{"formula": "GaAlB2N4", "sg": "Amm2, orthorhombic", "case": "+2% uniaxial strain along [100], other dimensions held", "xc": "PBEsol", "lowest Γ-point phonon frequency excluding acoustic modes (imaginary reported as negative) [cm⁻¹]": 197.1, "average high-frequency dielectric constant": 5.191, "polarization-averaged long-wavelength refractive index": 2.278}
{"formula": "D03 Fe3Ge", "xc": "PET-OMat-S (machine-learned potential)", "Hill shear modulus [GPa]": 68.17, "Hill-averaged Young's modulus [GPa]": 179.4, "C11 [GPa]": 203.2, "C12 [GPa]": 142.3, "C44 [GPa]": 115.9, "Poisson's ratio (Voigt–Reuss–Hill average)": 0.316}